Simulation summary

crystal  system  method  remark  segregation energy at the most stable site, relative to a substitutional site in bulk Mo (negative = favorable segregation) [eV]
V at the Σ19 (116)[1-10] symmetric tilt grain boundary in bcc Mo  one solute atom per 0.61 nm²  RPBE  the same calculation in r2SCAN missed its lab check  -0.24